## rhombohedral Hg₃Pb₄S₃Se₄ (R3m, No. 160)
HSE results
theoretical E_g (direct): 0.949 eV